{"compound": "tetragonal magnesium silver titanium selenide MgAg2TiSe4", "space_group": "I-4", "system": "strained +0.75% in shear between [110] and [001]", "method": "TPSSh", "calculated band gap [eV]": 1.77}
{"compound": "CsCl2", "space_group": "C2/m", "method": "HISS", "calculated band gap [eV]": 5.04}
{"compound": "CaP3", "space_group": "C2/m", "system": "on the lattice of BaP3", "method": "hybrid DFT (HSE06)", "calculated band gap [eV]": 1.44}
{"compound": "tetragonal Nb7Mo intermetallic", "space_group": "I4/mmm", "method": "HSEsol", "calculated band gap [eV]": 0.00}
{"compound": "Mg2SiGeAs4", "space_group": "I-4", "method": "HSEsol", "calculated band gap [eV]": 1.78}
{"compound": "tetragonal HgCs2GeSe4", "space_group": "I-42m", "system": "under uniaxial strain of -1.2% in the [110] direction", "method": "hybrid DFT (HSE06)", "calculated band gap [eV]": 2.58}
{"compound": "rock salt PbS", "method": "DFT (r2SCAN)", "calculated band gap [eV]": 0.64, "experimental value": "band gap = 0.41 eV (cubic, 298 K)"}
{"compound": "2H-CuYO2", "system": "biaxially strained by +1% in the (0001) plane", "method": "TM", "calculated band gap [eV]": 2.63, "experimental value": "unstrained CuYO2 (phase not stated): optical gap = 3.5 eV"}
{"compound": "orthorhombic silver thallium telluride AgTlTe", "space_group": "Pnma", "method": "DFT-PBEsol", "calculated band gap [eV]": 0.47}
{"compound": "LaCu2Zn2", "space_group": "I4/mmm", "system": "+2% biaxial strain in the (110) plane", "method": "BEEF-vdW", "calculated band gap [eV]": 0.00}
{"compound": "cubic Mg3PBr3", "space_group": "Pm-3m", "method": "DSH", "calculated band gap [eV]": 2.91}
{"compound": "Ti2Pt2Ni2InAl", "space_group": "P-4m2", "system": "+1% uniaxial strain along [001]", "method": "rev-vdW-DF2", "calculated band gap [eV]": 0.00}